Calculated properties

HSE06-D3(BJ)//r²SCAN+rVV10 predicts that the reaction O-H* + Ru(dmpd)2 → O-Ru(dmpd)* + Hdmpd (Ru(dmpd)2 = bis(2,4-dimethylpentadienyl)ruthenium) on amorphous SiO$_2$ film surface with an areal OH density of 4.1/nm² (1.45 nm² of surface per supercell) (remark: r2SCAN+rVV10 missed its lab check on barriers; a higher saddle may lie on the way; a lower path may exist; one patch of a glass that a learned potential made; the saddle may be that of another motion; the slab has a lower form) has a reaction barrier from the adsorbed state of 1.55 eV and a transition-state energy relative to the separated reactants of 0.18 eV.